Computed values

[PBEsol] yttrium scandium oxide Y3ScO6 (space group R-3), -2% uniaxial strain along [11-20] (remark: without LO-TO splitting): ω_max(Γ) = 639 cm^-1
[r²SCAN50] Ge3 O8 Si1 (space group P-4), -1.2% biaxial strain in the (001) plane: V/N = 15.5 Å^3/atom
[r2SCAN] CaCdBi2S4Br2 (space group C2/m): formation enthalpy = -1.13 eV per atom
[DD-r²SCANH+SOC] Bi1 Br5 I1 In1 Rb2 (space group P1): calculated band-gap energy = 1.04 eV
[SevenNet-l3i5 (machine-learned potential)] sodium lutetium bromide Na3LuBr6 (space group R3): V/N = 31.6 Å^3/atom
[HSE06] C11b Ti2Pd, -2.25% uniaxial strain along [100]: lowest zone-centre optic mode frequency (negative when imaginary) = 148.9 cm^-1
[PBEsol] MgAl5 (space group P-62m), on the lattice of MgGa5: average distance from each atom to its closest neighbor = 2.889 Å, mean distance between the aluminum site and the 12 closest atoms = 2.944 Å
[MACE-MPA-0 (machine-learned potential)] Al5N3As2 (space group Cm) (remark: doubtful: it relaxed to a cell whose proportions differ from the given one's by over 8%): lowest zone-centre optic mode frequency (negative when imaginary) = 85.32 cm^-1